Simulation summary

GGA-PBEsol predicts that Ru₄Co₃Ni in P4/mmm, No. 123 has a net magnetic moment of 0.65 μB per atom.

GGA-PBE predicts that a 2D form of MnTiCl₆ has a net magnetic moment of 0.62 μB per atom.